Task: estimate the r2SCAN result for a Zn atom (bonded to 4 O at 1.92 to 2.00 Å) in amorphous InGaZnO4 (pristine, quenched model 1) (remark: such values missed their lab check; a learned potential made the glass).
Answer: quadrupole coupling C_Q of ⁶⁷Zn 29.9 MHz and field-gradient asymmetry η 0.28